DFT results

DFT (LDA) gives Mn at the interface of a Σ13 (510)[001] symmetric tilt bicrystal of fcc Cu (substituting for Cu, 1.02 solute atoms per nm²) a magnetic moment of the Mn solute of 3.84 μB.